crystal & case & method & remark & result \\
\hline
supported Sb_4 cluster on bare MgO(100) & most stable cluster geometry obtained, surface reaction not included & r2SCAN+rVV10 & this method missed its lab check & binding energy per atom against isolated adatoms (positive if bound) 1.77 eV; energy to detach one atom as an isolated adatom 2.70 eV; binding energy per atom against free atoms (positive if bound) 2.45 eV; energy to split into adsorbed clusters of 2 and 2 atoms 2.69 eV \\
Ta_3 on OH-covered monoclinic HfO$_2$($\bar{1}$11) (terminal OH: 2.3 nm⁻², bridging OH: 2.3 nm⁻²) & lowest energy found, reactions with the surface allowed & rev-vdW-DF2 & the same calculation in r2SCAN+rVV10 missed its lab check; may include a change of the surface itself; it reacts with the surface, and a lower structure may well be missing & binding energy per atom against isolated adatoms (positive if bound) 1.97 eV \\
2-atom Mo cluster on the bare, p(2×2)-reconstructed Si(100) surface with buckled dimers & most stable cluster geometry obtained, surface reaction not included & rev-vdW-DF2 & the same calculation in r2SCAN+rVV10 missed its lab check; may include a change of the surface itself; the intact adatom is only metastable; rests on an intact structure that is metastable against reacting with the surface & binding energy per atom against isolated adatoms (positive if bound) 0.12 eV; energy to detach one atom as an isolated adatom 0.24 eV \\
Zn5/Ti(0001) & most stable cluster geometry obtained, surface reaction not included & RPBE & the same calculation in r2SCAN+rVV10 missed its lab check; a larger cell may hold a lower, longer shape; the slab's magnetism may be an artefact & binding energy per atom against isolated adatoms (positive if bound) 0.04 eV; energy to detach one atom as an isolated adatom 0.02 eV; energy per atom relative to the bulk metal -0.48 eV; binding energy per atom against free atoms (positive if bound) 1.22 eV; energy to split into adsorbed clusters of 3 and 2 atoms 0.00 eV \\
cluster of 6 zinc atoms on a silanized, (101)-oriented α-cristobalite SiO$_2$ substrate with 2.4 trimethylsilyloxy and 2.4 OH groups per square nanometre & most stable cluster geometry obtained, surface reaction not included & HSE06+D3(BJ)//r2SCAN+rVV10 & the same calculation in r2SCAN+rVV10 missed its lab check; an atom lies within the surface; may include a change of the surface itself; includes the cost of raising sunken adatoms to the surface & binding energy per atom against isolated adatoms (positive if bound) 0.00 eV \\
a 5-atom W cluster on bare monoclinic WO3(001) & lowest form found, unreacted with the surface & r2SCAN+rVV10 & this method missed its lab check; may include a change of the surface itself; an atom lies within the surface; includes the cost of raising sunken adatoms to the surface; rests on an intact structure that is metastable against reacting with the surface & binding energy per atom against isolated adatoms (positive if bound) -0.41 eV; energy to detach one atom as an isolated adatom -0.04 eV \\
Nb_3 cluster on Mo(110) with a 1/2 ML (2×1) O overlayer in threefold hollows & lowest energy found, reactions with the surface allowed & RPBE & the same calculation in r2SCAN+rVV10 missed its lab check; it reacts with the surface, and a lower structure may well be missing & binding energy per atom against isolated adatoms (positive if bound) 1.29 eV; energy per atom relative to the bulk metal -0.16 eV; binding energy per atom against free atoms (positive if bound) 6.54 eV \\
a 2-atom Cu cluster on bare GaAs(110) & lowest form found, unreacted with the surface & r2SCAN+rVV10 & this method missed its lab check; the intact adatom is only metastable & binding energy per atom against isolated adatoms (positive if bound) 0.56 eV; energy to detach one atom as an isolated adatom 1.13 eV \\
3-atom In cluster on the bare, p(2×2)-reconstructed Ge(100) surface with buckled dimers & most stable cluster geometry obtained, surface reaction not included & r2SCAN+rVV10 & this method missed its lab check; may include a change of the surface itself & binding energy per atom against isolated adatoms (positive if bound) 0.35 eV; energy to detach one atom as an isolated adatom 0.39 eV; binding energy per atom against free atoms (positive if bound) 2.88 eV \\
supported Mg_4 cluster on bare GaN(10$\bar{1}$0) & most stable cluster geometry obtained, surface reaction not included & r2SCAN+rVV10 & this method missed its lab check; the intact adatom is only metastable & binding energy per atom against isolated adatoms (positive if bound) 0.06 eV; energy to detach one atom as an isolated adatom 0.01 eV \\
Co_5 cluster on the clean distorted cubic TaN(100) surface & most stable cluster geometry obtained, surface reaction not included & r2SCAN+rVV10 & this method missed its lab check; the intact adatom is only metastable; the slab's magnetism may be an artefact; a soft, vacancy-free slab, unlike the real crystal & binding energy per atom against isolated adatoms (positive if bound) 0.80 eV; energy to detach one atom as an isolated adatom 1.35 eV \\
supported Mg_4 cluster on 1L HfS$_2$ (1T polytype) & most stable cluster geometry obtained, surface reaction not included & r2SCAN+rVV10 & this method missed its lab check & binding energy per atom against isolated adatoms (positive if bound) -0.13 eV; energy to detach one atom as an isolated adatom -0.09 eV; energy per atom relative to the bulk metal 0.43 eV; binding energy per atom against free atoms (positive if bound) 1.39 eV; energy to split into adsorbed clusters of 2 and 2 atoms 0.15 eV \\